Q: What does HSE06+D3(BJ) give for monoclinic C6H4ClNO (space group P21, no. 4) (P = 1 GPa) (remark: doubtful)?
A: The CBM effective mass is 5.93 m_e.

Q: What does PBEsol give for high-temperature barium metasilicate (P = 6 GPa)?
A: The CBM effective mass is 0.41 m_e.

Task: estimate the HSE06 result for Ca3Mg6Sb2PAs3 (space group P31m).
Answer: CBM effective mass 0.34 m_e

Q: What does PBEsol give for tetragonal strontium titanium oxide (space group I4/m, no. 87) (+1% biaxial strain parallel to (001)) (remark: doubtful)?
A: The CBM effective mass is 1.85 m_e.
When SrTiO3 (phase not stated) is measured, the electron mass is 4.9 m_e (5.3e+20 carriers per cm³, 4.2 K, density-of-states, all ellipsoids, n-type hydrogen-reduced, magnetic susceptibility).

Q: What does vdW-DF2 give for KSeO4 (space group P-1) (+0.75% uniaxial strain along [100])?
A: The CBM effective mass is 1.16 m_e.

Task: estimate the LDA result for rhombohedral COSe (space group R3m, no. 160).
Answer: CBM effective mass 1.12 m_e

Q: What does r2SCAN+rVV10 give for hexagonal FeN3O3Br (space group P63mc, no. 186) (remark: doubtful)?
A: The CBM effective mass is 6.10 m_e.

Q: What does MN15-L give for SrTlO6I (space group P312)?
A: The CBM effective mass is 0.38 m_e.